At the HSE12 level, ZrSe (space group Cmcm) shows a density of states within about 0.4 eV of the Fermi energy of 0.277 states/eV per atom. According to PBEsol, Ca2Co4B4ON (space group Cmmm) has a density of states within about 0.4 eV of the Fermi energy of 0.528 states/eV per atom. According to HSE06, FeNiAs (space group P-62m) (remark: not the ground state) has a density of states within about 0.4 eV of the Fermi energy of 0.204 states/eV per atom, a spin polarisation in the vicinity of the Fermi level of 26.34 % and a largest local magnetic moment (spin contribution) of 3.378 μ_B. According to BEEF-vdW, CaCo2Si2 (space group I4/mmm) has a density of states within about 0.4 eV of the Fermi energy of 0.539 states/eV per atom and an ω_max(Γ) of the simulation cell of 383.7 1/cm. At the PBEsol level, FeCo2In2Ga2 (space group Fmmm) (remark: doubtful: two programs disagree under PBEsol) shows a density of states within about 0.4 eV of the Fermi energy of 0.587 states/eV per atom and a largest local magnetic moment (spin contribution) of 1.126 μ_B. At the WC level, MgMo2O4 (space group Fd-3m) (12 GPa) shows a density of states within about 0.4 eV of the Fermi energy of 0.436 states/eV per atom. At the SCAN level, TaTi2N3 (space group P63mc) shows a density of states within about 0.4 eV of the Fermi energy of 0.473 states/eV per atom. According to LDA, NbPt3S8 (space group P-3m1) (remark: doubtful: it relaxed to a cell whose proportions differ from the given one's by over 8%) has a density of states within about 0.4 eV of the Fermi energy of 0.358 states/eV per atom, a GH of 30.58 GPa, a Young's modulus (Voigt–Reuss–Hill average) of 78.17 GPa, an elastic stiffness constant C11 of 164.6 GPa, an elastic stiffness constant C12 of 75.74 GPa and an elastic stiffness constant C13 of 38.11 GPa. According to PBEsol, PtAg5 (space group P2/m) has a density of states within about 0.4 eV of the Fermi energy of 0.278 states/eV per atom and an ω_max(Γ) of the simulation cell of 189.7 1/cm. At the HSE06 level, TiZn2Si (space group C2/m) shows a density of states within about 0.4 eV of the Fermi energy of 0.249 states/eV per atom. At the HISS level, YFeOSe2 (space group C2/m) (remark: doubtful: the cell isn't fully relaxed) shows a density of states within about 0.4 eV of the Fermi energy of 0.164 states/eV per atom, a spin polarisation in the vicinity of the Fermi level of 55.22 % and a largest local magnetic moment (spin contribution) of 3.249 μ_B. At the r2SCAN level, NiWSe4 (space group P2/c) shows a density of states within about 0.4 eV of the Fermi energy of 0.625 states/eV per atom. According to r2SCAN+SOC, Ga7NAs6 (space group R3m) (lattice parameters set to Ga7NP6 values) has a density of states within about 0.4 eV of the Fermi energy of 0.036 states/eV per atom. According to LAK, AlPt (space group P4/mmm) has a density of states within about 0.4 eV of the Fermi energy of 0.316 states/eV per atom. According to HSE06, TaMo3 (space group Immm) has a density of states within about 0.4 eV of the Fermi energy of 0.401 states/eV per atom. According to LAK, TiW4 (space group P-1) has a density of states within about 0.4 eV of the Fermi energy of 0.586 states/eV per atom.